With SevenNet-l3i5 (machine-learned potential), we obtain for PdPtH6 in R-3 (+1.6% biaxial strain in the (10-10) plane, other dimensions held) a strain-induced change in total energy of 1.822 meV atom⁻¹ and an average in-plane normal stress (+ tensile, − compressive) of 2.046 GPa.
Calculations on TlSbF4 in C2 (-2% biaxial strain in the (001) plane) with r2SCAN meta-GGA yield a strain-induced change in total energy of 1.250 meV atom⁻¹ and an average in-plane normal stress (+ tensile, − compressive) of -0.526 GPa.
With r2SCAN meta-GGA, we obtain for VNi6Bi in P4/mmm (-1% biaxial strain in the (001) plane) a strain-induced change in total energy of 1.740 meV atom⁻¹ and an average in-plane normal stress (+ tensile, − compressive) of -2.493 GPa.
With DFT (PBEsol), we obtain for FrLi3S2 (francium lithium sulfide) in P-3m1 (+2% biaxial strain in the (10-10) plane) a strain-induced change in total energy of 0.920 meV atom⁻¹ and an average in-plane normal stress (+ tensile, − compressive) of 0.221 GPa.
Calculations on Li2Tl2STe3 in C2 (+1% biaxial strain in the (001) plane) with MACE-MPA-0 (machine-learned potential) yield a strain-induced change in total energy of 0.646 meV atom⁻¹ and an average in-plane normal stress (+ tensile, − compressive) of 0.325 GPa.
With OFR2, we obtain for 4H-SiC in P63mc (+3% biaxial strain in the (10-10) plane) a strain-induced change in total energy of 29.20 meV atom⁻¹ and an average in-plane normal stress (+ tensile, − compressive) of 14.71 GPa.
With PET-OMAD-S (machine-learned potential), we obtain for NbAg4 in I4/m (-3% biaxial strain in the (001) plane, other dimensions held) a strain-induced change in total energy of 29.23 meV atom⁻¹ and an average in-plane normal stress (+ tensile, − compressive) of -10.34 GPa.
Calculations on Lu2Al2GaN5 (lutetium aluminum gallium nitride) in R-3m (-1.2% uniaxial strain along [1-100]) with PET-OMAD-S (machine-learned potential) yield a strain-induced change in total energy of 1.904 meV atom⁻¹ and a uniaxial stress σ (positive in tension) of -5.085 GPa.
With r2SCAN+D3(BJ), we obtain for γ-InSe in R3m (-2.4% uniaxial strain along [11-20], other dimensions held) a strain-induced change in total energy of 4.034 meV atom⁻¹ and a uniaxial stress σ (positive in tension) of -1.828 GPa.
Calculations on Bi6WO12 in R-3 (+3% shear strain between [1-100] and [11-20]) with DFT (PBEsol) yield a strain-induced change in total energy of 1.308 meV atom⁻¹ and a shear stress σ_s of 0.917 GPa.
Calculations on SrAuSb (strontium gold antimonide) in P-6m2 (+1.6% uniaxial strain along [11-20]) with MACE-MPA-0 (machine-learned potential) yield a strain-induced change in total energy of 1.791 meV atom⁻¹ and a uniaxial stress σ (positive in tension) of 1.240 GPa.
Calculations on Cs3RbTe2 in P-4m2 (+1.5% biaxial strain in the (001) plane) with r2SCAN+D3(BJ) yield a strain-induced change in total energy of 1.435 meV atom⁻¹ and an average in-plane normal stress (+ tensile, − compressive) of 0.269 GPa.
With DFT (PBEsol), we obtain for GeLa2MoO8 in I-4 (+1.6% biaxial strain in the (001) plane) a strain-induced change in total energy of 4.741 meV atom⁻¹ and an average in-plane normal stress (+ tensile, − compressive) of 3.497 GPa.
With PET-MAD-S 1.6+D3(BJ) (machine-learned potential), we obtain for CsH4N2Rb in Pm (+1.5% biaxial strain in the (001) plane) a strain-induced change in total energy of 0.584 meV atom⁻¹ and an average in-plane normal stress (+ tensile, − compressive) of 0.381 GPa.
Calculations on KGdTe2 (potassium gadolinium telluride) in R-3m (+1.6% uniaxial strain along [0001]) with PET-OMat-S (machine-learned potential) yield a strain-induced change in total energy of 0.855 meV atom⁻¹ and a uniaxial stress σ (positive in tension) of 0.457 GPa.
With DFT (PBEsol), we obtain for orthorhombic BaSi2 (-2% uniaxial strain along [010]) a strain-induced change in total energy of 1.945 meV atom⁻¹ and a uniaxial stress σ (positive in tension) of -1.110 GPa.